Simulation summary

PBE predicts that Ag substituting for Zn (site 3 of 3) in Mg2Zn3Te5 (space group Cm) (1 in 9) (remark: doubtful: it includes the strain energy of another functional's geometry) has an energy of substitution of 1.3 eV. PBE gives the Mg$_3$Zn$_3$SSe$_5$ (010) surface (space group Cm) (thickness t = 18.5 Å) an avg. NN distance r$_{NN}$ of 2.460 Å, an extent of the slab's atomic coordinates along the surface normal of 16.98 Å and a shortest interatomic distance d$_{min}$ of 2.340 Å. PBEsol predicts that the GeSi$_2$N$_4$ (010) surface (space group P2$_1$/m) (thickness t = 4.4 Å) has a valence band maximum below the vacuum level of 5.8 eV. LDA predicts that the YScAlN$_3$ (11-20) surface (space group P3m1) (thickness t = 8.0 Å) (remark: doubtful: it includes the strain energy of another functional's geometry) has a surface energy per unit area of 2.5 J/m². PET-MAD-S 1.6 (machine-learned potential) gives the dhcp palladium (0001) surface (thickness t = 11.3 Å) a surface energy per unit area of 1.5 J/m². Experiment gives Pd (fcc, Fm-3m) a mean surface energy of 2.1 J/m². PBE+D3(BJ) gives a neutral tungsten-on-molybdenum antisite defect (site 2 of 2) in ordered W$_{0.5}$Mo$_{0.5}$S$_{0.25}$Se$_{1.75}$ (space group P3m1) (36-atom supercell) a mean radial displacement of the defect's first coordination shell (positive outward) of 0.004 Å and a max. displacement of host atoms of 0.004 Å. PBEsol gives the (110) surface of Ti2AgZn (space group P4/mmm) (8.0 Å film) an electronic density of states near the Fermi level (within about 0.2 eV) of 1.019 states/eV per atom, a near-E$_F$ spin polarization of 4.06 % and a largest local magnetic moment (spin contribution) of 1.002 μB. r2SCAN+rVV10 predicts that the (010) surface of Ru2PtNi (space group C2/m) (8.1 Å film) (remark: doubtful: it includes the strain energy of another functional's geometry) has a surface energy per unit area of 3.0 J/m². PBE gives LaBr$_2$Cl (space group Pm) an atomic volume of 31 Å^3/atom. BLYP+D3 gives a nanosheet of ZnPS$_3$ (space group C2/m) (number of layers: 3) a theoretical min. direct gap of 2.534 eV. PET-OMAD-S (machine-learned potential) gives the Ga$_2$NAs (11-20) surface (space group R3m) (thickness t = 3.6 Å) a surface energy per unit area of 0.3 J/m². SCAN gives a silver-for-copper substitution in PtCuAl$_4$ (space group P4/mmm) (1 of 4 replaced) (remark: doubtful: it includes the strain energy of another functional's geometry) an energy of substitution of 0.4 eV. PBE predicts that a thin (110)-oriented layer of YScInN$_3$ (roughly 10 angstroms thick) has a lattice constant a of 4.731 Å, a cell parameter along the b axis of 14.18 Å, an avg. NN distance r$_{NN}$ of 2.258 Å and a distance between the outermost atomic planes of 7.198 Å. r2SCAN+D4 predicts that LiAg$_2$Cd (space group Fm-3m) has an electronic density of states near the Fermi level (within about 0.2 eV) of 0.288 states/eV per atom and a mean Fermi speed of 12.31 10⁵ m/s. SevenNet-l3i5 (machine-learned potential) gives zirconium diselenide (ZrSe$_2$) (space group Pca2$_1$) an E$_f$ of -1.2 eV/atom. HSE06@PBE gives the corundum-type gallium oxide (0001) surface (thickness t = 9.1 Å) a theoretical band gap of 4.3 eV. As measured, bulk Ga2O3 (α, corundum, R-3c) has a band gap of 5.1 eV. LDA gives the (110) surface of rock-salt BaS (space group Fm-3m) (4.4 Å film) a valence band maximum below the vacuum level of 4.2 eV. Experiment gives BaS (cubic, Fm-3m) an ionisation energy of 4.9 eV (298 K, photoelectric threshold). HSE06@PBE predicts that the ordered Ge$_{0.125}$Si$_{0.875}$ (010) surface (space group Cmm2) (d$_{slab}$ = 14.2 Å, hydrogen termination) has an electron affinity (EA) of 3.7 eV. MACE-MPA-0 (machine-learned potential) predicts that ordered NiGe$_{0.5}$Si$_{0.5}$ (space group P2$_1$/m) has an atomic volume of 13 Å^3/atom. LDA gives the (101) surface of FeSn2 (space group I4/mcm) (8.1 Å film) (remark: not the ground state) a net magnetic moment μ of 0.6 μB per atom. PBE gives the (010) surface of Sr3P4 (space group Fdd2) (12.9 Å film) (remark: doubtful: it includes the strain energy of another functional's geometry) a surface energy per unit area of 0.5 J/m². HSE06@PBE predicts that rhombohedral tungsten disulfide has a theoretical min. direct gap of 2.369 eV. Experiment gives it a smallest direct gap of 2.06 eV (3R, 77 K, A exciton transition energy, exciton binding not added). LDA predicts that a neutral vacancy on the copper sublattice in CuGaGe$_2$O$_6$ (space group R3) (40-atom supercell) has an electronic density of states near the Fermi level (within about 0.4 eV) of 0.180 states/eV per atom. PBEsol gives LiY$_3$S$_3$Te$_2$ (space group P-62m) an E$_f$ of -1.3 eV/atom.